Simulation summary

LaBiRu<sub>2</sub>O<sub>6</sub> (#155) / DFT (PBEsol) / net magnetic moment μ 0.2 μB/atom
ZnCdAl (P4mm), -1% uniaxial strain along [110] / DFT-LDA / computed bandgap 0.0 eV
AgInTe2 (P-4m2) / DFT-LDA / computed bandgap 0.0 eV [lab value: AgInTe2 (chalcopyrite, I-42d): band gap = 0.95 eV]
Fe<sub>2</sub>Co<sub>3</sub>Ni<sub>3</sub> (#47) / WC / computed bandgap 0.0 eV
Co6TiSiGe5 (P6mm), +0.75% uniaxial strain along [0001] / DFT (PBEsol) / density of electronic states g(E) within roughly 0.4 eV on either side of the Fermi level 0.785 states/eV per atom / electron spin polarization in an energy window around E<sub>F</sub> -0.50 % / max. atomic spin moment m<sub>s</sub> 0.203 μB / strain energy 0.681 meV per atom / tension-positive uniaxial stress 2.617 GPa
MoO<sub>2</sub>Br<sub>2</sub>, ultrathin sheet, in-plane ε<sub>xx</sub> = ε<sub>yy</sub> = +0.5% / DFT (PBE) / ionization potential (IP) 7.0 eV
InSb (#12) / DFT (PBE) / unit cell dimension a 5.277 angstrom / b lattice parameter 4.073 angstrom / lattice parameter c 5.173 angstrom / D<sub>calc</sub> 7.095 g cm⁻³ / mean nearest-neighbour distance 3.292 angstrom / lattice angle β of the conventional cell 95.15 ° [lab value: InSb (F-43m): density = 5.77 g/cm³ (300 K)]
In<sub>3</sub>Al<sub>3</sub>N<sub>5</sub>P (#156), +2.4% (0001) biaxial strain / DFT (PBEsol) / computed bandgap 0.0 eV
IrV<sub>2</sub>RuO<sub>6</sub> (#146) / r2SCAN meta-GGA / ΔE<sub>f</sub> -1.8 eV per atom
MoSnS<sub>4</sub> (#65), at 1 GPa / LAK / density of electronic states g(E) within roughly 0.2 eV on either side of the Fermi level 0.423 states/eV per atom
Pb<sub>3</sub>S<sub>2</sub>Se (#139) / SevenNet-l3i5 (machine-learned potential) / incompressibility 50 GPa
Mn<sub>5</sub>NiSnGe (#38), uniaxially strained by -1.5% along [001] / r2SCAN meta-GGA / net magnetic moment μ 1.9 μB/atom